Calculations on CH3NCCH2* + O* → CH3NCCH* + OH* on Ru(10-11) with r2SCAN+rVV10//rev-vdW-DF2 (remark: the same calculation in rev-vdW-DF2 missed its lab check) yield an activation barrier from the separately adsorbed reactants of 1.59 eV.
Calculations on the reaction MoCp(CO)2(NO)* + O* → Mo(cyclo[CCHCHCHCH])(CO)2(NO)* + OH* on Mo(110) with rev-vdW-DF2 (remark: this method missed its lab check; a much lower path may exist; further bonds break past the saddle) yield an activation barrier from the separately adsorbed reactants of 2.59 eV.